Calculated properties

ordered PbS$_{0.25}$Se$_{0.25}$Te$_{0.5}$ in R3m by MACE-MPA-0 (machine-learned potential) → E$_{f}$ -0.34 eV atom⁻¹
SrCo$_{2}$P$_{2}$ in P3$_{2}$21 by r²SCAN+rVV10 → E$_{f}$ -0.77 eV atom⁻¹
Sn$_{5}$Ge$_{4}$C$_{3}$ in P3m1 by SCAN+rVV10 → E$_{f}$ 0.56 eV atom⁻¹
Mo$_{3}$S$_{3}$Se$_{2}$Te in P3m1 by HSE06+D3(BJ) → E$_{f}$ -0.81 eV atom⁻¹
Zn6SeS5 in P31m by DFT (PBEsol) → E$_{f}$ -0.78 eV atom⁻¹
ScTiAg$_{8}$ in P4/m by DFT (r2SCAN) → E$_{f}$ -0.07 eV atom⁻¹
Zr$_{2}$AlC MAX phase in P6$_{3}$/mmc by DFT (r2SCAN) → E$_{f}$ -0.78 eV atom⁻¹
CdSiN2 in I-42d by PET-MAD-S 1.6 (machine-learned potential) → E$_{f}$ -0.74 eV atom⁻¹
Cs$_{2}$AgAuCd$_{2}$Se$_{4}$ in C2/m by SevenNet-0 (machine-learned potential) → E$_{f}$ -0.71 eV atom⁻¹
AgAlSiTe2Se2 in C2 by DFT (r2SCAN) → E$_{f}$ -0.46 eV atom⁻¹
Na$_{2}$Cu$_{2}$ZrTe$_{4}$ in C2/m by DFT (r2SCAN) → E$_{f}$ -0.78 eV atom⁻¹
WRu$_{2}$Zn in P4/mmm by vdW-DF3-opt1 → E$_{f}$ -0.08 eV atom⁻¹